Calculations on the Mg_{Al}–V_{Al} complex in θ-Al2O3 in C2/m (charge -1, spin 3/2, on the Al site with 4 O at a mean 1.77 Å and the Al site with 6 O at a mean 1.93 Å, about Cs symmetry, nucleus: Al with 6 O at 1.85 to 1.95 Å, part of the defect, 3.6 Å from the atom with the most spin) with DD-PBE0 on HSE06 geometries (remark: the ground state is unsure) yield a quadrupole coupling eQVzz/h of ²⁷Al of 3.40 MHz and a net spin on the atom (in its Voronoi cell) of -0.002 electrons.

Calculations on Sr_{Al} in aluminum nitride (AlN) (charge +2, spin 3/2, about Cs symmetry, nucleus: Al with 4 N at 1.85 to 1.92 Å, 1.92 Å from the atom with the most spin, mean of 2 alike) with PBEsol on HSE06 geometries (remark: the ground state is unsure) yield a quadrupole coupling eQVzz/h of ²⁷Al of 6.00 MHz and a net spin on the atom (in its Voronoi cell) of -0.001 electrons.

Calculations on the Al_{Zr}–Y_{Zr} complex in monoclinic ZrO2 in P21/c (charge -1, spin 1/2, about C1 symmetry, nucleus: Al with 6 O at 1.86 to 2.12 Å, part of the defect, 1.89 Å from the atom with the most spin) with r²SCAN on HSE06 geometries (remark: this charge is never the stable one) yield a quadrupole coupling eQVzz/h of ²⁷Al of -3.05 MHz and a net spin on the atom (in its Voronoi cell) of -0.005 electrons.

With DFT-HSE06, we obtain for Al on Ti's site next to F on O's site in anatase TiO2 in I41/amd (charge +1, spin 1/2, about C1 symmetry, nucleus: Al with 5 O at 1.84 to 1.94 Å and 1 F at 1.90 Å, part of the defect, 1.94 Å from the atom with the most spin) (remark: a lower, rearranged state exists; the sign means little, as η is near 1) a quadrupole coupling eQVzz/h of ²⁷Al of -3.43 MHz and a field-gradient asymmetry η of 0.95.

With r²SCAN on HSE06 geometries, we obtain for Al on Si's site next to Te on Si's site in diamond cubic Si in Fd-3m (charge 0, spin 1/2, about C3v symmetry, nucleus: Al with 3 Si at 2.40 Å and 1 Te at 2.69 Å, part of the defect, 4.27 Å from the atom with the most spin) (remark: the cell is far too small for this state) a quadrupole coupling eQVzz/h of ²⁷Al of 19.3 MHz and a net spin on the atom (in its Voronoi cell) of 0.015 electrons.

Calculations on the Al_{Hf}–N_{O} complex in o-HfO2 in Pca21 (charge +3, spin 1/2, on the O site with 3 Hf at a mean 2.10 Å, about C1 symmetry, nucleus: Al with 4 O at 1.79 to 1.89 Å, 1 N at 1.95 Å and 2 Hf at 2.89 to 2.91 Å, part of the defect, 1.95 Å from the atom with the most spin) with r²SCAN on HSE06 geometries (remark: the electron may be partly the host's own) yield a quadrupole coupling eQVzz/h of ²⁷Al of 12.6 MHz and a net spin on the atom (in its Voronoi cell) of 0.016 electrons.

With DFT-HSE06, we obtain for the Al_{Si}–Mg_{Si} complex in 4H-SiC in P63mc (4H polytype, charge -1, spin 1, on the hexagonal site of Si and the quasi-cubic site of Si, about Cs symmetry, nucleus: Al with 4 C at 1.96 to 1.99 Å, part of the defect, 1.96 Å from the atom with the most spin) a quadrupole coupling eQVzz/h of ²⁷Al of 4.58 MHz, a field-gradient asymmetry η of 0.12, a net spin on the atom (in its Voronoi cell) of 0.011 electrons, a net s spin on the atom (in its PAW sphere) of -0.003 electrons, a net p spin on the atom (in its PAW sphere) of 0.002 electrons and a net d spin on the atom (in its PAW sphere) of 0.008 electrons.